Simulation summary

MoNi4 contact to AlSb(001) | r2SCAN with HSE06 band edges (remark: this method failed its lab check) | Schottky barrier to the conduction band: 1.01 eV | Schottky barrier to the valence band: 0.57 eV
Sr(001) on AlN(10−10) (wurtzite structure) | r2SCAN+rVV10 with HSE06 band edges | Schottky barrier to the conduction band: 2.44 eV